Calculated properties

formula  symmetry  system  theory  remark  result
In-Zn-O in the amorphous phase (In:Zn at. ratio 1:2)  -  Zn atom (bonded to 4 O at 1.95 to 1.99 Å), defect-free, quenched sample 1  r2SCAN meta-GGA  such values missed their lab check; a learned potential made the glass  quadrupole coupling C_Q of ⁶⁷Zn 6.7 MHz; field-gradient asymmetry η 0.80
gas-phase ion-pair formation e⁻ + guan → (CH3)2CHNCNCH(CH3)2⁺ + NMe2⁻ + e⁻  -  parent molecule: the neutral radical of the N,N'-diisopropyl-2-dimethylamidoguanidinato ligand  r²SCAN-D4//ωB97X-D3(BJ)  not checked against measurements  thermochemical threshold energy at 0 K 8.35 eV
reaction H2* + I* → HI* + H* on Al3Ta(110)  -  -  non-spin-polarized r²SCAN+rVV10//rev-vdW-DF2 in VASP  the same calculation in rev-vdW-DF2 missed its lab check; these minima needn't be the lowest  forward barrier from the local minimum just before the transition state 1.595 eV; reverse barrier from the local minimum just after the transition state 0.000 eV
bare Mo(110)  -  reaction Hf(NMe2)4 → C8H23HfN4* + H* (by C-H scission; Hf(NMe2)4 = tetrakis(dimethylamido)hafnium) at a full inhibitor layer of acetic acid (bound by AcOH → C2H3O* + O* + ½ H2; 3.9 per nm²), 1.54 nm² cell, gas at 10 Pa  transition-state theory on optB88-vdW//r²SCAN+rVV10  not checked against measurements; a product has no bond to the surface, and might desorb; assumes that the H is carried off; with estimated vibrations  log10 of the net rate per site in s⁻¹, ignoring competing reactions (150 °C) -3.6; log10 of the net rate per site in s⁻¹, ignoring competing reactions (250 °C) -4.1; log10 of the net rate per site in s⁻¹, ignoring competing reactions (350 °C) -4.4
Al₂O₃(0001) (α phase, clean surface)  -  surface Al atom (bonded to 3 O, and to N of the adsorbate; 0.3 Å above the adsorbate-free surface's top heavy atom; one of 3 alike) beside intact adsorbed W(NtBu)2(NMe2)2, coverage 0.73 per nm²  r²SCAN+rVV10  -  shortest bond length Al-O 1.70 Å; longest bond length Al-O 1.78 Å; bond length Al-N (to the adsorbate) 1.92 Å
neutral Ga–As bond hydrolysis in Ga(OH)₂(H₂O)–AsH₂ (GaAs cluster model) in water  -  3 further explicit waters, in pure water, hydrolysis  ωB97M-V/C-PCM//B3LYP-D4  this method missed its lab check; the change with temperature is unreliable; rough, as its top isn't a saddle; the metal has fewer neighbors than in many solids, so may react far more easily than its film; the metal may hold too few waters; ωB97M-V's barriers on metals are below measured ones  log10 of the Eyring rate per bond in s⁻¹ (80 °C, in pure water) -2.1; log10 of the Eyring rate per bond in s⁻¹ (160 °C, in pure water) -0.5
thermal atomic layer deposition of rhodium on Rh(111) from rhodium acetylacetonate (Rh(acac)3) and H₂  -  doses: 10 Pa for 2 s then 100 Pa for 10 s, with 5 s purges, acac: acetylacetonate  a mean-field microkinetic model on rev-vdW-DF2 (worse than guessing on published processes)  this model missed its lab check; the model has no sink for the precursor's carbon, so any that stays limits growth; no growth of Rh; that may be false, as this functional puts deposition too far uphill; not yet steady  net Rh growth per cycle (100 °C) 0.00 atoms/nm²
N_O substitution in the TaN(001)/amorphous HfO₂/TaN(001) sandwich containing 4.8 extra O per nm²  -  2.1 Å from the electrode's outer plane at interface 1, at a site bonded to 2 Hf + 1 Ta, 8.0×10¹³ per cm²  HSE06 hybrid DFT  one site in one model; includes a wider rearrangement of the stack; not checked against measurements  formation energy at the electrode's Fermi level (against N2 molecules and O2 molecules) 2.94 eV
gaseous W(OH)2  -  name: dihydroxotungsten  ωB97M-V//ωB97X-D3(BJ)  not checked against measurements  anion vertical detachment energy 1.42 eV
SiH3OC(CH3)(CHC(CH3)(O)) adsorbed on Ru(10-11)  -  -  rev-vdW-DF2  this method missed its lab check on binding energies; a lower, chelated state may have been missed; some starts fell apart, so it may be short-lived  harmonic free energy of adsorption at 10 Pa (200 °C) 0.18 eV; harmonic free energy of adsorption at 10 Pa (300 °C) 0.46 eV; harmonic free energy of adsorption at 10 Pa (400 °C) 0.73 eV
amorphous InGaZnO4 (cooled at 270 K/ps)  -  O atom (bonded to 1 In and 2 Ga; 2.87 Å from the defect) at interstitial H (charge -1; as H on metal; nearest metals Ga at 1.6 Å, Ga at 2.3 Å, In at 2.5 Å, Ga at 3.0 Å and Ga at 3.2 Å)  LAK on r²SCAN geometries  such values missed their lab check; a learned potential made the glass; usually not the lowest form at this charge  quadrupole coupling C_Q of ¹⁷O 5.40 MHz
non-resonant production of the Zn⁺/O⁻ ion pair by electron impact on gaseous ZnO  -  -  B2GP-PLYP-D3(BJ)//ωB97X-D3(BJ)  not checked against measurements; the neutral has a lower form  thermochemical threshold energy at 0 K 8.97 eV
Cu(111)-supported Nb5 cluster  -  lowest form found, unreacted with the surface  RPBE  the same calculation in r2SCAN+rVV10 missed its lab check  binding energy per atom against isolated adatoms (positive if bound) 1.94 eV; energy to detach one atom as an isolated adatom 2.12 eV; energy per atom relative to the bulk metal 1.49 eV; binding energy per atom against free atoms (positive if bound) 4.90 eV; energy to split into adsorbed clusters of 3 and 2 atoms 2.01 eV
isolated neutral Ni–Pb atom pair  -  lowest electronic state found, spin-unrestricted  scalar-relativistic r²SCAN  -  expectation value of S² (1.4 Å apart) 2.01; expectation value of S² (1.5 Å apart) 2.01; expectation value of S² (1.6 Å apart) 0.00; expectation value of S² (1.8 Å apart) 0.00; expectation value of S² (2 Å apart) 0.14; expectation value of S² (2.2 Å apart) 0.55
the reaction Al(CH3CH(CH2)CH3)3Br* → Al(CH3CH(CH2)CH3)2Br* + CH3CH(CH2)CH3* on Al-terminated Al3Ti(110)  -  -  r²SCAN+rVV10//rev-vdW-DF2  this method puts whole depositions too far uphill  reaction energy (each species adsorbed separately) -0.39 eV
polar orthorhombic (Pca21) Hf0.5Zr0.5O2 with Ti on 12.5% of the cation sites  -  (111) film at 0% biaxial strain, one quasi-random Hf14Zr14Ti4O64 cell, single domain, axis 1 the long one and 3 along the polarization as counted from fluorite  GGA-PBEsol  not checked against measurements  piezoelectric constant e33 -2.08 C/m²; piezoelectric constant e31 -3.24 C/m²; piezoelectric constant e32 -2.40 C/m²; piezoelectric constant e15 -0.54 C/m²; piezoelectric constant e24 0.75 C/m²
bare W(110) surface  -  tetrakis(dimethylamido)hafnium adsorbed on a full inhibitor layer of pyrrole (bound by pyrrole → C4H4N* + ½ H2; 4.7 per nm²), less one molecule per cell,, 1.48 nm² cell  transition-state theory on optB88-vdW//r²SCAN+rVV10  not checked against measurements; with estimated vibrations  Arrhenius activation energy of molecular desorption (250 °C) 1.21 eV; log10 of the rate constant of molecular desorption in s⁻¹ (150 °C) 4.7; log10 of the rate constant of molecular desorption in s⁻¹ (250 °C) 7.5; log10 of the rate constant of molecular desorption in s⁻¹ (350 °C) 9.3
transition state of the gas-phase reaction CoCp(CO) + C6H5OH → CoH(OC6H5)Cp(CO)  -  singlet path; second reactant: a molecular model of a phenolic hydroxyl; surface modeled: an oxidised carbon mask, or a resist  ωB97X-D3(BJ)  -  magnitude of the imaginary frequency 1205 cm-1; total Hirshfeld charge on the first reactant's atoms 0.15 e
O_i defect in amorphous In-Ga-Zn oxide, cation ratio In:Ga:Zn = 4:1:1  -  at a site where it rests at charge 0 as a peroxide ion, with O bonded to Ga at 1.89 Å, In at 2.26 Å, and O bonded to Zn at 1.98 Å, In at 2.21 Å, Ga at 2.21 Å  r2SCAN meta-GGA  a learned potential made the glass; not checked against measurements, and a related check on crystals missed; one site in one model; includes a lasting rearrangement of the glass  transition level above valence band (0/-2) 0.45 eV
ZnO (P63mc) with Zr on 1.39% of the Zn sites (5.9×10²⁰ cm⁻³)  -  periodic array of neutral dopants, at the undoped r2SCAN lattice, no spin-orbit coupling  r2SCAN meta-GGA  not checked against measurements  number of free electrons per dopant 2
a-HfO₂ between two TiN(001) contacts (5.2 extra O/nm²)  -  O atom (bonded to 1 Mg at 1.91 Å and 2 Hf at 2.00 to 2.04 Å; bonded to the added Mg; 4.2 Å into the amorphous HfO2 from the electrode's outer plane) at Mg on Hf's site (3.1 Å into the amorphous HfO2 from the electrode's outer plane) in a stack  r²SCAN ΔSCF  atoms' shifts narrowly missed their lab check; one small model of the interface; the stack has a lower, rebuilt form; the oxide's binding energies are probably too high  core-level O 1s binding energy (from the Fermi level, calibrated to one measured line) 529.15 eV
CH3F adsorbed on Al-terminated θ-CuAl2(001)  -  -  detailed balance with unit sticking on optB88-vdW//rev-vdW-DF2  the same calculation in rev-vdW-DF2 missed its lab check on binding energies  log10 of the desorption rate constant in s⁻¹ (200 °C) 11.9; log10 of the desorption rate constant in s⁻¹ (300 °C) 12.2; log10 of the desorption rate constant in s⁻¹ (400 °C) 12.4
F-terminated α-quartz SiO₂(0001) (9.7 F/nm²)  -  etch step (*O)2SiF2 + HCl(g) → (*O)SiClF2 + *OH (HCl breaking the Si-O back bond), 1.44 nm² cell  rev-vdW-DF2//r²SCAN+rVV10  r2SCAN+rVV10 missed its lab check on barriers  activation barrier (from the adsorbed state) 1.35 eV; transition-state energy (relative to the separated reactants) 1.18 eV; reverse barrier 0.58 eV; overall barrier (largest rise from any state to a later one) 1.35 eV
MgO(100) (clean surface)  -  surface Mg atom (bonded to 5 O; 2.2 Å below the adsorbate-free surface's top heavy atom) beside intact adsorbed ZrCl4, coverage 0.71 per nm²  r²SCAN ΔSCF on r²SCAN+rVV10 geometries  its lab check passed, but had no case like this; a bond of the surface opens  core-level Mg 2p3/2 binding-energy shift (relative to the substrate's own line) 0.48 eV; initial-state part of the Mg 2p3/2 shift (relative to the substrate's own line) 0.50 eV; final-state (screening) part of the Mg 2p3/2 shift (relative to the substrate's own line) -0.02 eV
wurtzite GaN alloyed with Sr and Ge at 12.5% and 12.5% of the cation sites, respectively  -  stress-free, one quasi-random Ga36Sr6Ge6N48 cell, single domain  r2SCAN meta-GGA  not checked against measurements  piezoelectric constant e33 0.63 C/m²; piezoelectric constant e31 -0.29 C/m²; piezoelectric constant e15 -0.29 C/m²; piezoelectric constant e31,f of a clamped film -0.49 C/m²
Langmuir–Hinshelwood reaction of TaCl₅* with H* yielding TaCl₄* and HCl* on N-terminated epsilon-TaN(101̄1)  -  -  harmonic transition-state theory on RPBE//rev-vdW-DF2  a much lower path may exist; probably too high; only an estimate, as no saddle converged; a reactant or product has no intact minimum  log10 of the forward rate constant in s⁻¹ (200 °C, per site at unit coverages) -8.2; log10 of the forward rate constant in s⁻¹ (300 °C, per site at unit coverages) -4.2; log10 of the forward rate constant in s⁻¹ (400 °C, per site at unit coverages) -1.4
bare Ru(0001) as against amorphous SiO₂ with 4.1 × 10¹⁴ OH/cm²  -  initial uptake of tricarbonyl(trimethylenemethane)ruthenium after the inhibitor iodoethane (100 Pa; a full layer wherever it stays), precursor at 10 Pa  transition-state theory on optB88-vdW//r²SCAN+rVV10 (no better than guessing on published processes)  r2SCAN+rVV10 missed its lab check on sticking probabilities; first steps on ideal surfaces, not a film's selectivity; one patch of a glass that a learned potential made; the reference surface relaxed to a lower form; the slab has a lower form; this approach missed its lab check on selectivity; uptake on Ru(0001) is rough  log10 of the uptake rate on Ru(0001) over that on SiO2 (150 °C) -6.0
CTa₂  P3̄m1  W impurity, rich limits set by the pure elements or spontaneous vacancies, ignoring other compounds  optB86b-vdW on r²SCAN geometries  the same calculation in r2SCAN missed its lab check  equilibrium activation energy of diffusion by Ta vacancies, from its most stable site (Ta-rich) 9.06 eV; equilibrium activation energy of diffusion by Ta vacancies, from its most stable site (C-rich) 8.06 eV
Cd-doped GaAs (F-43m, 8.1×10²⁰ cm⁻³, 3.7% of Ga sites substituted)  -  periodic array of neutral dopants, at the undoped r2SCAN lattice, no spin-orbit coupling  r2SCAN meta-GGA  the same calculation in HSE06 missed its lab check  calculated change in the band gap on doping (between the host-like band edges) -0.096 eV
gas-phase ion-pair formation e⁻ + AlMe3(PMe3) → AlMe3⁻ + PMe3⁺ + e⁻  -  -  PBE0-D3(BJ)//ωB97X-D3(BJ)  not checked against measurements  thermochemical threshold energy at 0 K 8.58 eV
NiCp2 adsorbed on hydroxylated monoclinic HfO2(-111), with 2.3 terminal OH and 2.3 bridging OH per nm²  -  coverage 0.76 per nm², intact  RPBE-D3//r²SCAN+rVV10  not checked against measurements  adsorption energy (negative if bound) -0.73 eV
Ga-Zn-O in the amorphous phase (Ga:Zn at. ratio 1:1)  -  O atom (bonded to 3 Ga; 2.60 Å from the defect) at an O vacancy holding one H (charge +1; as H on metal; the missing O was bonded to 3 Ga; nearest metals Ga at 1.7 Å, Ga at 2.0 Å, Ga at 2.7 Å, Zn at 3.2 Å and Zn at 3.2 Å)  LAK on r²SCAN geometries  such values missed their lab check; a learned potential made the glass  quadrupole coupling C_Q of ¹⁷O 4.48 MHz